Computed values

r2SCAN+D4 gives Nb3SeS3 (P63/m) a net magnetic moment μ of 0.00 Bohr magnetons per atom.